DFT results

With EAM (force field), we obtain for Fe2PdNi6 (C2/m) a lowest Γ-point phonon frequency excluding acoustic modes (imaginary reported as negative) of 97.56 cm-1.
With r²SCAN, we obtain for KScTe4 (P4/nbm) a lowest Γ-point phonon frequency excluding acoustic modes (imaginary reported as negative) of 56.68 cm-1.
Calculations on NiCu3Al3 (R3m) with PET-OMat-S (machine-learned potential) yield a lowest Γ-point phonon frequency excluding acoustic modes (imaginary reported as negative) of 56.06 cm-1.
Calculations on RhTeBr (C2/m) with PET-OMat-S+D3(BJ) (machine-learned potential) yield a lowest Γ-point phonon frequency excluding acoustic modes (imaginary reported as negative) of 78.82 cm-1.
With MACE-MPA-0 (machine-learned potential), we obtain for USn (I4_1/amd) a lowest Γ-point phonon frequency excluding acoustic modes (imaginary reported as negative) of -36.78 cm-1.
With PET-OMat-S (machine-learned potential), we obtain for V3Ge (Pm-3n) (lattice parameters set to V3Sn values) a lowest Γ-point phonon frequency excluding acoustic modes (imaginary reported as negative) of 105.0 cm-1.
Calculations on VAg5Zn4 (P4/mmm) with GGA-PBEsol yield a lowest Γ-point phonon frequency excluding acoustic modes (imaginary reported as negative) of 41.86 cm-1.
Calculations on Hf8GaN4 (I4/m) with MACE-MPA-0 (machine-learned potential) yield a lowest Γ-point phonon frequency excluding acoustic modes (imaginary reported as negative) of 45.48 cm-1.
With PET-MAD-S 1.6 (machine-learned potential), we obtain for ScSnCl5 (Immm) a lowest Γ-point phonon frequency excluding acoustic modes (imaginary reported as negative) of -71.82 cm-1.
With HSE, we obtain for BaLa5S8 (I-4) a lowest Γ-point phonon frequency excluding acoustic modes (imaginary reported as negative) of 32.74 cm-1.
Calculations on La3Fe2Ge2 (Immm) with PET-OMat-S (machine-learned potential) yield a lowest Γ-point phonon frequency excluding acoustic modes (imaginary reported as negative) of 54.57 cm-1.
With GGA-PBEsol, we obtain for Ca2Ir4LiSi3 (P-4m2) a lowest Γ-point phonon frequency excluding acoustic modes (imaginary reported as negative) of 62.19 cm-1.